{"compound": "In2PAs", "space_group": "I-42d, No. 122", "system": "(110) slab, 6.3 Å film", "method": "DFT-PBEsol", "valence band maximum below the vacuum level [eV]": 5.05}
{"compound": "DyLuZn17", "space_group": "R3m", "method": "PET-OMat-S (machine-learned potential)", "formation enthalpy [eV atom⁻¹]": -0.22}
{"compound": "NiSi2", "space_group": "P-3m1, No. 164", "method": "DFT-PBEsol", "theoretical band gap E_g [eV]": 0.00}
{"compound": "Pb4SSeTe2", "space_group": "C2/m", "method": "DFT-PBEsol", "Debye temperature (elastic) [K]": 198.2}
{"compound": "GaAl5N6", "system": "film with its surfaces parallel to the (10-10) planes, about 9 Å thick ({11-20} on the underlying hexagonal axes), with Sc for the outermost Al", "method": "optB88-vdW", "valence band maximum below the vacuum level [eV]": 4.09}
{"compound": "Cu", "system": "film with its surfaces parallel to the (0001) planes, about 8 Å thick, with Ru for the outermost Cu", "method": "DFT-PBE", "theoretical band gap E_g [eV]": 0.00}
{"compound": "wurtzite MgTe", "system": "(10-10) slab, 8.0 Å film", "method": "DFT (LDA)", "valence band maximum below the vacuum level [eV]": 6.18}
{"compound": "ScAlN2", "space_group": "P4/mmm, No. 123", "system": "(110) slab, 4.3 Å film", "method": "DFT-PBE", "valence band maximum below the vacuum level [eV]": 3.53}
{"compound": "In2O3", "space_group": "Pbcn, No. 60", "system": "(010) slab, 5.6 Å film", "method": "DFT-PBE", "surface energy γ [J/m2]": 1.17}
{"compound": "NbMoCN", "space_group": "P3m1, No. 156", "system": "antimony incorporated on the molybdenum sublattice (SbMo), 25% Sb", "method": "DFT (LDA)", "near-Fermi-level density of states (DOS, window half-width ≈ 0.4 eV) [states/eV per atom]": 0.439}
{"compound": "LaYO3", "space_group": "P-3m1, No. 164", "method": "HSEsol", "theoretical largest eigenvalue gap in the neighborhood of the Fermi level [eV]": 5.416, "theoretical HOMO-LUMO energy gap ΔE_HL [eV]": 5.416}
{"compound": "Zn4Te3S", "space_group": "P-43m, No. 215", "method": "DFT-PBEsol", "highest phonon frequency at q = 0 for the cell used in the calculation [cm-1]": 261.0, "mixing energy relative to ZnTe and ZnS in the F-43m structure [meV per atom]": 42.97}
{"compound": "CsI", "space_group": "Fm-3m", "system": "(001) surface, 7.8 Å film", "method": "PET-OMat-S (machine-learned potential)", "surface energy γ [J/m2]": 0.06}
{"compound": "AuAg", "system": "film with its surfaces parallel to the (11-20) planes, about 9 Å thick ({110} on the underlying cubic axes), with Hg for the outermost Ag", "method": "DFT-PBEsol", "near-Fermi-level density of states (DOS, window half-width ≈ 0.2 eV) [states/eV per atom]": 0.316}
{"compound": "Ta2VC3", "space_group": "Immm, No. 71", "system": "(010) slab, 6.5 Å film", "method": "DFT-PBE", "remark": "doubtful: it includes the strain energy of another functional's geometry", "surface energy γ [J/m2]": 1.48}
{"compound": "WMo3Se2Te6", "space_group": "Imm2", "system": "Sb substituting for Se, 1 in 4", "method": "rVV10", "length of lattice vector a [Å]": 3.571, "lattice constant b [Å]": 27.63, "cell length c [Å]": 6.173, "average distance from the dopant site to its 3 nearest neighbors [Å]": 2.783, "ΔV/V (per-atom volumes) [%]": -0.008}